Formula, System, Theory, Remark, Switching barrier (from the polar form) [meV per 5-atom cell], Switching barrier (back from the reversed form) [meV per 5-atom cell]
"α-In₂Se₃-type monolayer Ga₂SSe₂ (S-Ga-Se-Ga-Se, bottom to top)", "coherent polarization reversal at fixed lattice, polar form having its fourfold metal below", r²SCAN, not checked against measurements, 76.72, 46.49
an α-In2Se3-type monolayer of GaInTe3 (Te-Ga-Te-In-Te from the bottom), "the polar form is the one with its fourfold metal below, uniform polarization reversal at fixed lattice", GGA-PBEsol, "not checked against measurements; just the reversed form's energy, as that has little or no well; the gap closes away from the polar form, so it's sensitive to the k-mesh", 289.69, 0.03